We ran r²SCAN on La2In3Sn3 (Pmmm) and found that its Drude plasma frequency is 5.79 eV, its rms Fermi velocity ⟨v_F²⟩^(1/2) is 8.59 ×10⁵ m/s, its bulk resistivity × electron mean free path is 13.4 ×10⁻¹⁶ Ω m², its lowest free-carrier plasma energy is 5.70 eV, its largest intraband plasma frequency is 5.91 eV and its resistivity × MFP along the best axis is 12.9 ×10⁻¹⁶ Ω m².

We ran r²SCAN on FeGa2Rh4Sc (P4/mmm) and found that its Drude plasma frequency is 1.81 eV, its rms Fermi velocity ⟨v_F²⟩^(1/2) is 2.97 ×10⁵ m/s, its bulk resistivity × electron mean free path is 49.0 ×10⁻¹⁶ Ω m², its lowest free-carrier plasma energy is 1.58 eV, its largest intraband plasma frequency is 1.92 eV and its resistivity × MFP along the best axis is 42.5 ×10⁻¹⁶ Ω m².

When MoSe10Ta4 (R3m) is calculated with r2SCAN+rVV10, the Drude plasma frequency is 1.99 eV, the rms Fermi velocity ⟨v_F²⟩^(1/2) is 2.96 ×10⁵ m/s, the bulk resistivity × electron mean free path is 38.3 ×10⁻¹⁶ Ω m², the lowest free-carrier plasma energy is 0.20 eV, the largest intraband plasma frequency is 2.43 eV and the resistivity × MFP along the best axis is 25.6 ×10⁻¹⁶ Ω m².

We ran r²SCAN on Mn3Ni3Sn2 (R3m) and found that its Drude plasma frequency is 3.29 eV, its rms Fermi velocity ⟨v_F²⟩^(1/2) is 3.53 ×10⁵ m/s, its bulk resistivity × electron mean free path is 18.0 ×10⁻¹⁶ Ω m², its lowest free-carrier plasma energy is 2.63 eV, its largest intraband plasma frequency is 3.58 eV and its resistivity × MFP along the best axis is 15.1 ×10⁻¹⁶ Ω m².